HISS run on Hf₂ZrTi₅N₈ (hafnium zirconium titanium nitride) (R3m, #160) finished: density of electronic states g(E) within roughly 0.4 eV on either side of the Fermi level = 0.300 states/eV per atom
r2SCAN meta-GGA run on Zr₅GaSn₃ intermetallic (P6₃/mcm, #193) finished: density of electronic states g(E) within roughly 0.4 eV on either side of the Fermi level = 0.598 states/eV per atom
r2SCAN meta-GGA run on NbWRu₂O₈ (niobium tungsten ruthenium oxide) (Pmmm, #47) finished: density of electronic states g(E) within roughly 0.4 eV on either side of the Fermi level = 0.559 states/eV per atom
DFT (PBEsol) run on V₂Pt₉Au intermetallic (P4/mmm, #123) finished: density of electronic states g(E) within roughly 0.4 eV on either side of the Fermi level = 0.996 states/eV per atom, spin polarization P close to the Fermi level = 23.89 %, largest single-site spin moment (m_max) = 0.527 μB
r2SCAN meta-GGA run on cubic O₃Re, S_O, substituted fraction x = 1/24 finished: density of electronic states g(E) within roughly 0.4 eV on either side of the Fermi level = 0.257 states/eV per atom
LDA (VWN) run on SrRu2Ga5 (C2/m) finished: density of electronic states g(E) within roughly 0.4 eV on either side of the Fermi level = 0.539 states/eV per atom
MS0 run on D024 Pt₃Ti, Sb_Pt (site 1 of 2), substituted fraction x = 1/24 finished: density of electronic states g(E) within roughly 0.4 eV on either side of the Fermi level = 0.569 states/eV per atom
r2SCAN+SOC run on TaNb3P4 (Cm), Zr substituting for Ta (site 2 of 2), 1 in 4 (remark: doubtful: the average over energy may be far from the value at the Fermi level itself, and can even change the other way) finished: density of electronic states g(E) within roughly 0.4 eV on either side of the Fermi level = 0.347 states/eV per atom
r2SCAN meta-GGA run on MgY₃Ag₄ intermetallic (P4/mmm, #123), Cu_Ag, substituted fraction x = 1/16 finished: density of electronic states g(E) within roughly 0.4 eV on either side of the Fermi level = 0.676 states/eV per atom
DFT (PBEsol) run on FeMn₂S₄ (iron manganese sulfide) (Cm, #8), Ge_Mn (6-fold site), substituted fraction x = 1/8 finished: density of electronic states g(E) within roughly 0.4 eV on either side of the Fermi level = 0.654 states/eV per atom, spin polarization P close to the Fermi level = -15.96 %, net spin magnetisation per cell = 3.091 μB, largest single-site spin moment (m_max) = 3.431 μB
vdW-DF2 run on ScAgCuIn (F-43m), Pt substituting for Cu, 1 in 8 finished: density of electronic states g(E) within roughly 0.4 eV on either side of the Fermi level = 0.421 states/eV per atom
r2SCAN+rVV10 run on WNbS₄ (tungsten niobium sulfide) (P6̄m2, #187), neutral V_Nb, calculated in a cell of 24 atoms finished: density of electronic states g(E) within roughly 0.4 eV on either side of the Fermi level = 0.267 states/eV per atom